Calculated properties

PBEsol gives O8PbZn7 (P3m1, trigonal) an average electron effective mass of 0.64 m0.
MVS predicts that H2La2STe (P-3m1, trigonal) (+3% strain applied along the [1-100] axis) has an average electron effective mass of 0.40 m0.
PBEsol predicts that BaCaHf2O6 (Fm-3m, cubic) (with the lattice vectors of BaSrHf2O6) has an average electron effective mass of 0.49 m0.
rVV10 gives C2H8ClN5O (P-1, triclinic) (remark: doubtful) an average electron effective mass of 4.28 m0.
r2SCAN+D3(BJ) gives O6Se2Zr (P-3m1, trigonal) (biaxial ε∥ = +3%, (0001) plane) an average electron effective mass of 0.82 m0.
r²SCAN predicts that LiZnCdGaSe4 (I-4) (+2.25% biaxial strain in the (110) plane, other dimensions held) has an average electron effective mass of 0.17 m0.
r2SCAN+rVV10 gives InBi3STe5 (Cm) (remark: doubtful) an average electron effective mass of 0.18 m0.
PBEsol gives Br5MnMo (C2/c, monoclinic) (remark: doubtful) an average electron effective mass of 1.13 m0.
vdW-DF2 predicts that C20H14N2 (P-1, triclinic) (external pressure of 1 GPa) has an average electron effective mass of 3.07 m0.
LDA gives Ga2Te2ClBr (Cm) (on the lattice of Al2Te2ClBr) an average electron effective mass of 0.36 m0.
PBEsol+SOC gives NbReSe4 (Pm, monoclinic) (remark: doubtful) an average electron effective mass of 0.61 m0.
rev-vdW-DF2 gives Mo3WO12 (Cm) (+1% biaxial strain in the (001) plane) (remark: doubtful) an average electron effective mass of 0.96 m0.